Computed values

[r²SCANh] double perovskite Ba2InSbO6: optical dielectric constant = 4.04, lowest optical phonon frequency at Γ = 73 1/cm, highest phonon frequency at Γ with the non-analytical term correction = 769 1/cm
[r²SCAN+U] ScWO4 in Cmmm, no. 65: bulk modulus B_0 = 218 GPa
[r²SCAN] Sc6Co2In in Immm, no. 71: atomic volume = 20.3 Å³/atom
[r²SCAN] Sc5Te3 in P63/mcm, no. 193: atomic volume = 22.7 Å³/atom
[r²SCAN] BaPd2SnAs in P4/nmm: magnetization M = 0.00 μ_B/atom
[r²SCAN] delta-Gd2Si2O7 in Pnma, no. 62, (210) slab: specific surface energy = 1.12 J/m^2
[r²SCAN+rVV10] InSnBi in I4mm: atomic volume = 27.9 Å³/atom
[r²SCAN] Cu2GeTeS2 in Cc, no. 9: formation energy per atom = -0.26 eV per atom
[optB86b-vdW] MgZr2 in R-3m, no. 166: mass per unit volume = 4.98 g/cc, signed distance to the hull of all other phases (positive above) = 58 meV atom⁻¹, DOS(E_F) = 0.62 per eV per atom
[DD-r²SCANH with spin-orbit coupling] ScInF6 in R-3: minimum direct energy gap less the fundamental gap with the dielectric-dependent hybrid DD-r²SCANH = 0.00 eV
[r²SCAN+rVV10] In3AsP2 in Cc, (101) surface: specific surface energy = 0.79 J/m^2
[r²SCAN+rVV10] Na2ReBr6 in R-3, no. 148: magnetization M = 0.00 μ_B/atom